At the MACE-MPA-0 (machine-learned potential) level, Cu₂MnTiS₄ (I-42m, tetragonal) (remark: not the ground state) shows a lowest optical-branch frequency at the BZ center (negative for an imaginary mode) of 60.58 cm⁻¹. At the DFT-PBE level, gamma TiAl shows a lowest optical-branch frequency at the BZ center (negative for an imaginary mode) of 262.3 cm⁻¹. At the PET-OMat-S (machine-learned potential) level, a 2D sheet of CdZnCl₄ (+2% biaxial strain in its plane) shows a lowest optical-branch frequency at the BZ center (negative for an imaginary mode) of 51.65 cm⁻¹. According to PET-MAD-S 1.6 (machine-learned potential), SnP (I4mm) (-3% biaxial strain in the (001) plane, other dimensions held) has a lowest optical-branch frequency at the BZ center (negative for an imaginary mode) of 248.0 cm⁻¹. According to vdW-DF2, beta-Li₃N has a lowest optical-branch frequency at the BZ center (negative for an imaginary mode) of 230.0 cm⁻¹. According to PET-MAD-S 1.6 (machine-learned potential), 2H-CuInO2 (P63/mmc) has a lowest optical-branch frequency at the BZ center (negative for an imaginary mode) of 35.72 cm⁻¹. At the PET-OMat-S (machine-learned potential) level, B₅AlN₄P₂ (Cm, monoclinic) shows a lowest optical-branch frequency at the BZ center (negative for an imaginary mode) of 139.1 cm⁻¹. At the PET-OMat-S+D3(BJ) (machine-learned potential) level, SiSe₂ (P3₁21, trigonal) (+0.5% biaxial strain in the (0001) plane) shows a lowest optical-branch frequency at the BZ center (negative for an imaginary mode) of 41.09 cm⁻¹. At the DFT-PBE level, Ti2N (R-3m) shows a lowest optical-branch frequency at the BZ center (negative for an imaginary mode) of 222.2 cm⁻¹. At the DFT-PBEsol level, cubic ScN (-3% biaxial strain in the (001) plane) shows a lowest optical-branch frequency at the BZ center (negative for an imaginary mode) of 223.0 cm⁻¹. At the GFN1-xTB (tight binding) level, alpha-Sn (Fd-3m, cubic) (+0.8% uniaxial strain along [001]) shows a lowest optical-branch frequency at the BZ center (negative for an imaginary mode) of 213.3 cm⁻¹. At the PBE+D3(BJ) level, VS₂ (P-3m1, trigonal) (+1.2% biaxial strain in the (0001) plane) shows a lowest optical-branch frequency at the BZ center (negative for an imaginary mode) of 248.7 cm⁻¹. At the PET-OMAD-S (machine-learned potential) level, TiMoN2 (P-3m1) shows a lowest optical-branch frequency at the BZ center (negative for an imaginary mode) of 203.1 cm⁻¹. At the DFT-PBE level, Hg2SSe (R3m) (on the lattice of Cd2SSe) shows a lowest optical-branch frequency at the BZ center (negative for an imaginary mode) of 19.48 cm⁻¹. At the SevenNet-0 (machine-learned potential) level, LiCoSc₂ (Fm-3m, cubic) shows a lowest optical-branch frequency at the BZ center (negative for an imaginary mode) of 72.96 cm⁻¹. At the DFT-PBE level, Mg₄As₂BrCl (P2/m, monoclinic) shows a lowest optical-branch frequency at the BZ center (negative for an imaginary mode) of -62.66 cm⁻¹.